With PBEsol on rescaled r²SCAN geometries, we obtain for B trapped at a vacancy of Ti in Ti2N in P42/mnm (B next to 1 N) (remark: not checked against measurements) a binding energy E_b between the vacancy and the B interstitial (zero-point vibrations omitted, positive if binding is favourable) of 0.40 eV and an E_b(B–vacancy) for interstitial B (positive = bound, incl. r²SCAN ZPE) of 0.42 eV.
With r²SCAN+rVV10 on rescaled r²SCAN geometries, we obtain for B at a vacancy trap on the Mo sublattice of molybdenum mononitride (MoN) in Pnma (B next to 3 N) (remark: not checked against measurements) a binding energy E_b between the vacancy and the B interstitial (zero-point vibrations omitted, positive if binding is favourable) of 2.80 eV and an E_b(B–vacancy) for interstitial B (positive = bound, incl. r²SCAN ZPE) of 2.79 eV.
Calculations on B trapped at a vacancy of Au in AuAl2 in Fm-3m (B next to 8 Al) with r²SCAN+rVV10 on rescaled r²SCAN geometries (remark: not checked against measurements; the lowest interstitial has a host atom off its site, which may take a high barrier to reach) yield a binding energy E_b between the vacancy and the B interstitial (zero-point vibrations omitted, positive if binding is favourable) of 3.81 eV and an E_b(B–vacancy) for interstitial B (positive = bound, incl. r²SCAN ZPE) of 3.81 eV.
With r²SCAN+rVV10 on rescaled r²SCAN geometries, we obtain for B trapped at a vacancy of V in VC in Fm-3m (B next to 4 C, host C displaced off the lattice sites) (remark: not checked against measurements; run without spin, though r2SCAN would give the crystal moments; the lone vacancy reconstructs, with host C displaced off the lattice sites) a binding energy E_b between the vacancy and the B interstitial (zero-point vibrations omitted, positive if binding is favourable) of 2.74 eV and an E_b(B–vacancy) for interstitial B (positive = bound, incl. r²SCAN ZPE) of 2.76 eV.